r²SCAN+rVV10 predicts that KRhP [P4/nmm] has a plasma energy of 3.09 eV, an rms Fermi velocity ⟨v_F²⟩^(1/2) of 4.33 ×10⁵ m/s, a product of electrical resistivity ρ and carrier mean free path λ of 23.4 ×10⁻¹⁶ Ω m², a minimum plasma energy ħω_p of 0.79 eV, a largest principal plasma frequency of 3.74 eV and a product of bulk resistivity and mean free path (ρ0λ) along the optimal axis of 16.0 ×10⁻¹⁶ Ω m². r2SCAN gives Mg₄AuGa₃ [P4/mmm] a plasma energy of 8.68 eV, an rms Fermi velocity ⟨v_F²⟩^(1/2) of 13.0 ×10⁵ m/s, a product of electrical resistivity ρ and carrier mean free path λ of 8.99 ×10⁻¹⁶ Ω m², a minimum plasma energy ħω_p of 8.64 eV, a largest principal plasma frequency of 8.74 eV and a product of bulk resistivity and mean free path (ρ0λ) along the optimal axis of 8.88 ×10⁻¹⁶ Ω m². r2SCAN predicts that RhPtZnGa [Pmmm] has a plasma energy of 5.04 eV, an rms Fermi velocity ⟨v_F²⟩^(1/2) of 8.01 ×10⁵ m/s, a product of electrical resistivity ρ and carrier mean free path λ of 16.6 ×10⁻¹⁶ Ω m², a minimum plasma energy ħω_p of 4.09 eV, a largest principal plasma frequency of 6.18 eV and a product of bulk resistivity and mean free path (ρ0λ) along the optimal axis of 11.0 ×10⁻¹⁶ Ω m². r2SCAN predicts that Ti6FeRu [I4/mmm] has a plasma energy of 2.87 eV, an rms Fermi velocity ⟨v_F²⟩^(1/2) of 2.20 ×10⁵ m/s, a product of electrical resistivity ρ and carrier mean free path λ of 14.8 ×10⁻¹⁶ Ω m², a minimum plasma energy ħω_p of 2.64 eV, a largest principal plasma frequency of 2.98 eV and a product of bulk resistivity and mean free path (ρ0λ) along the optimal axis of 13.4 ×10⁻¹⁶ Ω m².